Q: What does r²SCAN give for a neutral Sc-on-Y antisite in YScIn2N4 in P21/m (32-atom cell)?
A: The average outward displacement of the defect's nearest neighbors is -0.070 Å and the maximum atomic displacement in the host lattice is 0.080 Å.